{"formula": "Ti2Te2P", "case": "B dopant on a P site in a sheet, with 25% boron", "xc": "PBEsol", "D(E) averaged from about 0.4 eV below to about 0.4 eV above EF [states/eV per atom]": 0.579}
{"formula": "Ga2NP", "sg": "R3m", "case": "(11-20) face, slab thickness = 3.6 Å", "xc": "PET-OMat-S (machine-learned potential)", "surface energy [J m⁻²]": 0.36}
{"formula": "Mg4Cd3O7", "sg": "C2/m", "xc": "r²SCAN", "CBM effective mass [m_0]": 0.27}
{"formula": "SnSiO4", "sg": "I-4", "case": "F substituting for O, 5% F", "xc": "PBEsol", "net spin magnetization integrated over the cell [μB]": 1}
{"formula": "Ge4S3Se5", "sg": "C2", "case": "(100) face, slab thickness = 15.3 Å", "xc": "PBE0@PBE", "conduction band minimum below the vacuum level [eV]": 3.77}
{"formula": "PbCdS2", "sg": "R-3m", "case": "(10-10) face, slab thickness = 3.5 Å", "xc": "PBEsol", "mean nearest-neighbor separation [Å]": 2.508, "slab thickness d between the centres of the outermost atoms [Å]": 5.310, "shortest interatomic distance [Å]": 2.347}
{"formula": "ZrTi3N4", "sg": "Cmmm", "case": "neutral N vacancy (next to 4 Ti and 2 Zr), 32-atom simulation cell, with respect to the elemental phases", "xc": "SevenNet-0 (machine-learned potential)", "defect formation energy [eV]": 2.72}
{"formula": "Zn3CdSe2STe", "sg": "Pmm2", "xc": "PBEsol+D3(BJ)", "remark": "doubtful: it includes the strain energy of another functional's geometry", "formation energy referenced to the Pmm2 phases of Cd4Se2STe and Zn4Se2STe [meV per atom]": 0.030}
{"formula": "BaCaSi4", "sg": "C222_1", "xc": "PBEsol", "heat of formation [eV per atom]": -0.38}
{"formula": "GaSb", "sg": "R3m", "case": "Zn substituting for Ga, under -1.5% of biaxial strain in the (111) plane, 1 in 16", "xc": "PBE", "unit cell dimension a [Å]": 4.328, "c [Å]": 10.81, "⟨dNN⟩ (dopant site, 4-fold coordination) [Å]": 2.628, "volume change per atom [%]": -0.275}
{"formula": "CsI", "sg": "Fm-3m", "case": "(110) face, slab thickness = 13.5 Å", "xc": "PBEsol", "conduction band minimum below the vacuum level [eV]": 1.65, "experimental value": "CsI (Pm-3m): electron affinity 0.1 eV"}
{"formula": "InGaAs2", "case": "thin (100)-oriented layer, ~12 Å slab cut parallel to the {11-20} planes of the hexagonal parent structure", "xc": "r²SCAN", "computed lowest direct bandgap [eV]": 1.299}